normal In-O bond near the interface of a-Al2O3 on a-In3GaZn2O8, 3.3 Å into the amorphous In3GaZn2O8 from interface 2, total charge 0, reaction: In-O + H2 → In-H + H-O
functional: r2SCAN
remark: one path at one site in one model; the bonds that change differ from those named; an end point may not be fully relaxed; the path dips below its end; not checked against measurements
formation energy of the final state from the neutral site and gas-phase H2: 0.56 eV

O vacancy near the monoclinic-HfO2(001)/amorphous-SiO2 interface, 2.2 Å into the amorphous SiO2 from interface 1, total charge 0, reaction: Si-Si + H2 → Si-H + H-Si
functional: HSE06
remark: one path at one site in one model; an end point may not be fully relaxed; may include a change elsewhere in the stack; the path dips below its end; not checked against measurements
formation energy of the final state from the neutral site and gas-phase H2: -0.50 eV

V_O defect in the interface region of a-HfO2 on a-InGaZn4O7, 1.8 Å into the amorphous InGaZn4O7 from interface 1, total charge 0, reaction: the O vacancy + H2 → 2 H on its cations
functional: r2SCAN
remark: one path at one site in one model; not checked against measurements
formation energy of the final state from the neutral site and gas-phase H2: 0.27 eV

single oxygen vacancy near the interface between (100)-oriented orthorhombic Hf0.5Zr0.5O2 and the amorphous SiO2 beneath it, 1.8 Å into the orthorhombic Hf0.5Zr0.5O2 from interface 1, total charge 0, reaction: the O vacancy + H2 → 2 H on its cations
functional: HSE06
remark: one path at one site in one model; an end point may not be fully relaxed; the path dips below its end; not checked against measurements
formation energy of the final state from the neutral site and gas-phase H2: -0.98 eV

V_O defect in the interface region of a-Al2O3 on a-InGa3Zn2O8, 1.2 Å into the amorphous Al2O3 from interface 1, total charge 0, reaction: the O vacancy + H2 → 2 H on its cations
functional: r²SCAN+rVV10
remark: one path at one site in one model; the products have a lower arrangement; not checked against measurements
formation energy of the final state from the neutral site and gas-phase H2: 0.28 eV

near-interface O vacancy in a-Al2O3/β-Ga2O3(-201), 1.4 Å into the amorphous Al2O3 from interface 1, total charge 0, reaction: the O vacancy + H2 → 2 H on its cations
functional: r²SCAN+rVV10
remark: one path at one site in one model; not checked against measurements
formation energy of the final state from the neutral site and gas-phase H2: -0.70 eV

missing O atom near the interface of Al2O3 on In0.5Ga0.5As(001) terminated by cations, 0.1 Å into the In0.5Ga0.5As from interface 1, the upper cation-terminated (001) face of In0.5Ga0.5As against Al2O3, total charge 0, reaction: the O vacancy + H2 → 2 H on its cations
functional: RPBE
remark: one path at one site in one model; an end point may not be fully relaxed; the path dips below its end; not checked against measurements
formation energy of the final state from the neutral site and gas-phase H2: 1.64 eV

V_O defect in the interface region of a-HfO2 on a-In2O3, 5.4 Å into the amorphous HfO2 from interface 1, total charge 0, reaction: the O vacancy + H2 → 2 H on its cations
functional: HSE06
remark: one path at one site in one model; may include a change elsewhere in the stack; not checked against measurements
formation energy of the final state from the neutral site and gas-phase H2: -1.26 eV

V_O defect in the interface region of a-SiO2 on a-InGaZnO4, 3.1 Å into the amorphous InGaZnO4 from interface 2, total charge 0, reaction: the O vacancy + H2 → 2 H on its cations
functional: HISS
remark: one path at one site in one model; an end point may not be fully relaxed; the path dips below its end; not checked against measurements
formation energy of the final state from the neutral site and gas-phase H2: 0.09 eV

V_O defect in the interface region of a-Al2O3 on a-InGaZnO4, 5.1 Å into the amorphous Al2O3 from interface 1, total charge 0, reaction: the O vacancy + H2 → 2 H on its cations
functional: r²SCAN+rVV10
remark: one path at one site in one model; not checked against measurements
formation energy of the final state from the neutral site and gas-phase H2: -0.20 eV

an O vacancy near the interface of amorphous HfO2 on amorphous InGa3Zn2O8, 0.7 Å into the amorphous InGa3Zn2O8 from interface 1, total charge 0, reaction: the O vacancy + H2 → 2 H on its cations
functional: HSE06
remark: one path at one site in one model; an end point may not be fully relaxed; may include a change elsewhere in the stack; the products have a lower arrangement; not checked against measurements
formation energy of the final state from the neutral site and gas-phase H2: 1.36 eV

an O vacancy near the interface of amorphous HfO2 on amorphous In3GaZn2O8, 2.0 Å into the amorphous In3GaZn2O8 from interface 2, total charge 0, reaction: the O vacancy + H2 → 2 H on its cations
functional: r²SCAN+rVV10
remark: one path at one site in one model; not checked against measurements
formation energy of the final state from the neutral site and gas-phase H2: 0.50 eV

a regular In-O bond near the interface of amorphous Al2O3 on bixbyite In2O3(001), 0.6 Å into the bixbyite In2O3 from interface 2, total charge 0, reaction: In-O + H2 → In-H + H-O
functional: r2SCAN
remark: one path at one site in one model; the end is hardly a minimum; not checked against measurements
formation energy of the final state from the neutral site and gas-phase H2: 1.90 eV

a regular Hf-O bond near the interface of HfO2 on Si(001), 1.7 Å into the amorphous HfO2 from interface 1, the upper (001) face of Si against HfO2, total charge 0, reaction: among the atoms of Hf-O + H2, a step that breaks Si-O and H-H and forms Si-H, O-Hf and O-H
functional: r²SCAN+rVV10
remark: one path at one site in one model; an end point may not be fully relaxed; not checked against measurements
formation energy of the final state from the neutral site and gas-phase H2: 1.54 eV

an O vacancy near the interface of amorphous ZrO2 on amorphous Al2O3, 0.1 Å into the amorphous Al2O3 from interface 1, total charge 0, reaction: the O vacancy + H2 → 2 H on its cations
functional: RPBE
remark: one path at one site in one model; the H2 is bound to the site; not checked against measurements
formation energy of the final state from the neutral site and gas-phase H2: 0.09 eV

V_O defect in the interface region of a-Al2O3 on a-InGaZn4O7, 0.2 Å into the amorphous InGaZn4O7 from interface 2, total charge 0, reaction: the O vacancy + H2 → 2 H on its cations
functional: HSE06
remark: one path at one site in one model; an end point may not be fully relaxed; the path dips below its end; not checked against measurements
formation energy of the final state from the neutral site and gas-phase H2: 0.37 eV

V_O defect in the interface region of a-HfO2 on a-InGaZnO4, 6.7 Å into the amorphous InGaZnO4 from interface 2, total charge 0, reaction: the O vacancy + H2 → 2 H on its cations
functional: r2SCAN
remark: one path at one site in one model; may include a change elsewhere in the stack; the products have a lower arrangement; not checked against measurements
formation energy of the final state from the neutral site and gas-phase H2: 0.32 eV

an O vacancy near the interface of HfO2/SiO2 on Si0.75Ge0.25(001) strained to Si, 2.6 Å into the amorphous SiO2 from interface 1, the upper (001) face of Si0.75Ge0.25 against SiO2, total charge 0, reaction: among the atoms of Si-Si + H2, a step that breaks H-H and forms Hf-O, Si-H and Si-H
functional: HISS
remark: one path at one site in one model; not checked against measurements
formation energy of the final state from the neutral site and gas-phase H2: -2.38 eV

an O vacancy near the interface of amorphous HfO2 on amorphous Al2O3, 0.1 Å into the amorphous Al2O3 from interface 1, total charge 0, reaction: the O vacancy + H2 → 2 H on its cations
functional: RPBE
remark: one path at one site in one model; may include a change elsewhere in the stack; not checked against measurements
formation energy of the final state from the neutral site and gas-phase H2: -1.11 eV

single oxygen vacancy near the interface between (100)-oriented orthorhombic Hf0.5Zr0.5O2 and the amorphous Al2O3 beneath it, 0.7 Å into the amorphous Al2O3 from interface 1, total charge 0, reaction: the O vacancy + H2 → 2 H on its cations
functional: r2SCAN
remark: one path at one site in one model; may include a change elsewhere in the stack; not checked against measurements
formation energy of the final state from the neutral site and gas-phase H2: -1.32 eV